Simulation summary

V₂Sb (No. 139), (001) surface plane / r2SCAN meta-GGA / surface energy σ: 0.6 J m⁻²